DFT results

Crystal, Symmetry, Method, Phonon-limited resistivity at 300 K [μΩ cm]
BaAu2Al3, P6/mmm, r2SCAN, 16